DFT results

At the PBEsol on rescaled r²SCAN geometries level, one additional O atom incorporated in an amorphous W2N matrix (no ZPVE, mean of per-cell values) (remark: not checked against measurements; a site's energy may be too low, if the glass itself settled; a cell of the glass isn't fully settled; the settled glass's own saddles weren't calculated, which makes the barrier unsure; a most stable site has a host atom moved to another place, and a lower one may have been missed; the glass itself settled at a site, which makes this unsure; one hop may have a higher saddle; for H in metallic glasses such barriers are mostly above the measured ones; a learned potential made the glass) shows an activation energy of diffusion of 3.00 eV. According to r²SCAN, one additional O atom incorporated in an amorphous Mo2C matrix (in one cell, at the highest saddle of the easiest endless path, with nearby atoms Mo 1.96, Mo 1.99, Mo 2.16, C 2.24, Mo 2.40 Å away, without zero-point energy) (remark: not checked against measurements; a most stable site has a host atom moved to another place, and a lower one may have been missed; for H in metallic glasses such barriers are mostly above the measured ones; a learned potential made the glass) has an activation energy of diffusion of 2.56 eV. At the r²SCAN level, one additional S atom incorporated in an amorphous Ti37Al27C36 matrix (in one cell, at the highest saddle of the easiest endless path, with nearby atoms Al 2.24, Al 2.25, Al 2.35, Ti 3.14, Ti 3.14, Ti 3.28 Å away, without zero-point energy) (remark: not checked against measurements; a site's energy may be too low, if the glass itself settled; a cell of the glass isn't fully settled; the settled glass's own saddles weren't calculated, which makes the barrier unsure; a most stable site has a host atom moved to another place, and a lower one may have been missed; for H in metallic glasses such barriers are mostly above the measured ones; a learned potential made the glass) shows an activation energy of diffusion of 2.62 eV. According to PBEsol on rescaled r²SCAN geometries, one additional O atom incorporated in an amorphous W64B20N16 matrix (no ZPVE, mean of per-cell values) (remark: not checked against measurements; a most stable site has a host atom moved to another place, and a lower one may have been missed; an unconverged hop may be higher; for H in metallic glasses such barriers are mostly above the measured ones; a learned potential made the glass) has an activation energy of diffusion of 2.31 eV. At the r²SCAN level, one additional O atom incorporated in an amorphous Ni50Zr50 matrix (no ZPVE, mean of per-cell values) (remark: not checked against measurements; a site's energy may be too low, if the glass itself settled; a most stable site has a host atom moved to another place, and a lower one may have been missed; for H in metallic glasses such barriers are mostly above the measured ones; a learned potential made the glass) shows an activation energy of diffusion of 1.76 eV. At the RPBE on rescaled r²SCAN geometries level, one additional O atom incorporated in an amorphous Ru50Zr50 matrix (one simulation cell, top saddle of the lowest-energy percolating diffusion path, with Zr at 2.04 Å, Zr at 2.04 Å and Ru at 2.06 Å, ZPE neglected) (remark: not checked against measurements; a most stable site has a host atom moved to another place, and a lower one may have been missed; for H in metallic glasses such barriers are mostly above the measured ones; a learned potential made the glass) shows an activation energy of diffusion of 2.31 eV. According to PBEsol on rescaled r²SCAN geometries, an extra O atom in amorphous Ti35Si22N43 (in one cell, at the highest saddle of the easiest endless path, with nearby atoms Si 1.84, Si 1.85, Ti 2.09 Å away, without zero-point energy) (remark: not checked against measurements; a most stable site has a host atom moved to another place, and a lower one may have been missed; for H in metallic glasses such barriers are mostly above the measured ones; a learned potential made the glass) has an activation energy of diffusion of 2.42 eV. According to r²SCAN, an extra H atom in amorphous W36Si14N50 (mean over cells, without zero-point energy) (remark: not checked against measurements; a site's energy may be too low, if the glass itself settled; for H in metallic glasses such barriers are mostly above the measured ones; a learned potential made the glass) has an activation energy of diffusion of 1.76 eV. At the PBEsol on rescaled r²SCAN geometries level, one additional O atom incorporated in an amorphous Ta50C25N25 matrix (single cell, highest saddle point on the lowest-barrier percolation path, Ta neighbors at 1.92, 2.01 and 2.09 Å, no ZPE correction) (remark: not checked against measurements; a saddle's energy may be too low, if the glass itself settled; a most stable site has a host atom moved to another place, and a lower one may have been missed; for H in metallic glasses such barriers are mostly above the measured ones; a learned potential made the glass) shows an activation energy of diffusion of 2.77 eV. According to r²SCAN, one additional B atom incorporated in an amorphous WSi2 matrix (one model cell, saddle point controlling the easiest unbounded migration path, neighbouring Si (1.96 Å) and W (2.08, 2.13, 2.18 Å), no ZPE) (remark: not checked against measurements; the glass itself settled at a site, which makes this unsure; a site's energy may be too low, if the glass itself settled; a most stable site has a host atom moved to another place, and a lower one may have been missed; for H in metallic glasses such barriers are mostly above the measured ones; a learned potential made the glass) has an activation energy of diffusion of 2.40 eV.